DFT results

Crystal  Theory  Remark  Segregation energy from its most stable site in bulk Cu (negative if bound) [eV]
H diffusion along the Σ17 (410)[001] symmetric tilt grain boundary in fcc Cu  PBEsol  the same calculation in r2SCAN missed its lab check  -0.26